Task: estimate the DFT (PBE) result for TaGe (F-43m).
Answer: density of states N(E) averaged over approximately E_F ± 0.2 eV 0.855 states/eV per atom, average band velocity magnitude at E_F 3.668 10⁵ m/s, C11 98.04 GPa, C12 84.80 GPa and C44 -11.62 GPa

Task: estimate the DFT (PBEsol) result for ordered InTe₀.₅Se₀.₅ (P4/mmm) (under 1.5 GPa) (remark: doubtful: the k-mesh, or the interpolation on it, may be too coarse).
Answer: density of states N(E) averaged over approximately E_F ± 0.2 eV 0.493 states/eV per atom and average band velocity magnitude at E_F 7.108 10⁵ m/s

Q: What does DFT (PBEsol) give for LiMgH₂ (lithium magnesium hydride) (P4/mmm) (under 10 GPa)?
A: The density of states N(E) averaged over approximately E_F ± 0.2 eV is 0.200 states/eV per atom and the average band velocity magnitude at E_F is 6.669 10⁵ m/s.

Task: estimate the RPBE result for Pb₂BiAsS₆ (C2/m).
Answer: density of states N(E) averaged over approximately E_F ± 0.2 eV 0.688 states/eV per atom

Q: What does revTPSS give for Cu₂SnHfO₄ (copper tin hafnium oxide) (Cm)?
A: The density of states N(E) averaged over approximately E_F ± 0.2 eV is 0.217 states/eV per atom.

Q: What does TPSS give for Pd₂NiSn intermetallic (Pmmn)?
A: The density of states N(E) averaged over approximately E_F ± 0.2 eV is 0.491 states/eV per atom.

Q: What does DFT (PBE) give for Mn₂V₂GeSi (P4mm) (remark: not the ground state)?
A: The density of states N(E) averaged over approximately E_F ± 0.2 eV is 0.684 states/eV per atom, the spin polarisation in the vicinity of the Fermi level is -43.15 % and the highest spin moment of any atom is 1.815 μ_B.

Q: What does r2SCAN meta-GGA give for PbZnSe₂ (lead zinc selenide) (R3̄m) (-1.2% equibiaxial strain in (0001)) (remark: doubtful)?
A: The density of states N(E) averaged over approximately E_F ± 0.2 eV is 0.031 states/eV per atom.

Task: estimate the DFT (PBEsol) result for HfZr₂CN₂ (P3m1) (-1.2% strain applied along the [0001] axis).
Answer: density of states N(E) averaged over approximately E_F ± 0.2 eV 0.281 states/eV per atom, strain energy per atom 2.096 meV/atom and σ_uniaxial (tensile > 0) -4.678 GPa

Q: What does DFT (PBE) give for gallium(III) phosphide (P6₃/mmc)?
A: The density of states N(E) averaged over approximately E_F ± 0.2 eV is 0.386 states/eV per atom and the energy difference ΔE with respect to the zincblende phase is 446.8 meV/atom.

Task: estimate the r2SCAN meta-GGA result for LiIrIn2 (Fm-3m).
Answer: density of states N(E) averaged over approximately E_F ± 0.2 eV 0.349 states/eV per atom and average band velocity magnitude at E_F 9.374 10⁵ m/s

Q: What does DFT-LDA give for CoV₂RuO₆ (cobalt vanadium ruthenium oxide) (R3)?
A: The density of states N(E) averaged over approximately E_F ± 0.2 eV is 0.608 states/eV per atom, the spin polarisation in the vicinity of the Fermi level is 82.16 % and the highest spin moment of any atom is 1.235 μ_B.

Q: What does r2SCAN meta-GGA give for hcp Zn (P63/mmc) (at 5 GPa)?
A: The density of states N(E) averaged over approximately E_F ± 0.2 eV is 0.179 states/eV per atom.

Task: estimate the r2SCAN meta-GGA result for dyscrasite (Ag₃Sb) (Pmm2) (+1% strain applied along the [001] axis).
Answer: density of states N(E) averaged over approximately E_F ± 0.2 eV 0.274 states/eV per atom, average band velocity magnitude at E_F 9.478 10⁵ m/s, strain energy per atom 0.267 meV/atom and σ_uniaxial (tensile > 0) 0.392 GPa

Task: estimate the DFT (PBEsol) result for WMoRhCo intermetallic (Pmmm) (under 7.5 GPa).
Answer: density of states N(E) averaged over approximately E_F ± 0.2 eV 0.548 states/eV per atom and average band velocity magnitude at E_F 5.972 10⁵ m/s

Task: estimate the DFT-LDA result for L21 Rh₂CuSn (+2.4% equibiaxial strain in (001)).
Answer: density of states N(E) averaged over approximately E_F ± 0.2 eV 0.355 states/eV per atom, average band velocity magnitude at E_F 5.602 10⁵ m/s, strain energy per atom 9.758 meV/atom and mean in-plane stress (negative in compression) 4.892 GPa